First-principles data

We ran PBEsol on HSE06 geometries on Nb(Hf)–Ba(Hf) in monoclinic HfO2 (charge -2, spin 1/2, about C1 symmetry, nucleus: Nb with 7 O at 1.92 to 2.38 Å, part of the defect and with the most spin) (remark: transition-metal guests' couplings missed their lab check; the orbital term is left out, and may be large) and found that its dipolar ⁹³Nb hyperfine coupling T (A∥ = A_iso + 2T) is -90.0 MHz. We ran DD-PBE0 on HSE06 geometries on Nb(Zr)–C(O) in monoclinic ZrO2 [P2_1/c] (charge -2, spin 1/2, on the O site with 4 Zr at a mean 2.21 Å, about C1 symmetry, nucleus: Nb with 1 C at 2.02 Å and 6 O at 2.10 to 2.33 Å, part of the defect and with the most spin) (remark: transition-metal guests' couplings missed their lab check; the orbital term is left out, and may be large) and found that its dipolar ⁹³Nb hyperfine coupling T (A∥ = A_iso + 2T) is -90.4 MHz.